compound  symmetry  method  result
PbYbF7  P21, No. 4  DFT-r2SCAN  6s orbital population per Pb atom (occupied states) 0.8; normalized first moment of the occupied Pb 6s projected density of states about the VBM -7.54 eV; 6p orbital population per Pb atom (occupied states) 0.6; normalized first moment of the occupied Pb 6p projected density of states about the VBM -4.37 eV; 5d orbital population per Yb atom (occupied states) 0.9; normalized first moment of the occupied Yb 5d projected density of states about the VBM -3.48 eV
Rb2PtH6  Fm-3m  DFT-r2SCAN  4p orbital population per Rb atom (occupied states) 6.0; normalized first moment of the occupied Rb 4p projected density of states about the VBM -8.87 eV; 5d orbital population per Pt atom (occupied states) 8.8; normalized first moment of the occupied Pt 5d projected density of states about the VBM -1.61 eV; 1s orbital population per H atom (occupied states) 1.3; normalized first moment of the occupied H 1s projected density of states about the VBM -1.25 eV